First-principles data

[r²SCAN] SrMnHgP2 in P21/m: net moment = 0.0 μB/atom
[r2SCAN+D4] TaTe4I in P-1, No. 2: net moment = 0.0 μB/atom
[GGA-PBEsol] NiTiSiH in P-6m2, No. 187: net moment = 0.0 μB/atom
[HSE] LiGaAs2O7 in C2: net moment = 0.0 μB/atom
[r²SCAN] ZnGa2Se4 in Pmm2: net moment = 0.0 μB/atom
[r²SCAN] Zn2Cu3Ca in P6/mmm, No. 191: net moment = 0.0 μB/atom
[r2SCAN+rVV10] K4HgP2 in R-3m: net moment = 0.0 μB/atom
[GGA-PBEsol] La3Si4 in Immm: net moment = 0.0 μB/atom